{"formula": "isolated Cu adatom on 2 ML of pseudomorphic Cu on Ir(111)", "xc": "r2SCAN+rVV10", "remark": "the added element's arrangement is assumed", "distance to the closest Cu atom at the transition state for the easiest surface hop [angstrom]": 2.30, "vertical distance above the clean surface's outermost atom at the saddle of the minimum-barrier hop [angstrom]": 1.63, "Bader charge at the saddle point for the most favorable hop [e]": -0.05, "absolute Hirshfeld spin moment of the adatom at the saddle point of the easiest hop [μB]": 0.00}
{"formula": "single Cu adatom on Cu(100) with 25% of the surface-layer atoms replaced by Au", "xc": "r2SCAN+rVV10", "remark": "the added element's arrangement is assumed", "d_min(adatom–Cu) at the lowest-energy adsorption site [angstrom]": 2.35, "adatom height at the lowest-energy site, relative to the outermost atom of the clean surface [angstrom]": 1.47, "QTAIM (Bader) charge at the minimum-energy site [e]": 0.08, "Hirshfeld spin moment (absolute value) of the adsorbed atom at its global-minimum adsorption site [μB]": 0.00}
{"formula": "single Mo adatom on Co(0001) covered by one pseudomorphic Cu layer", "xc": "RPBE", "remark": "the added element's arrangement is assumed", "d_min(adatom–Cu) at the lowest-energy adsorption site [angstrom]": 2.57, "adatom height at the lowest-energy site, relative to the outermost atom of the clean surface [angstrom]": 2.11, "QTAIM (Bader) charge at the minimum-energy site [e]": 0.39, "Hirshfeld spin moment (absolute value) of the adsorbed atom at its global-minimum adsorption site [μB]": 4.05}